formula; space group; system; method; result
RhCo3; P4/mmm; (110) surface, 3.6 Å film; DFT (r2SCAN); net magnetic moment 1.8 μB/atom
orthorhombic SnPtS₂Te₂; No. 44; -; DFT (r2SCAN); density of states within about 0.4 eV of the Fermi level 0.177 states/eV per atom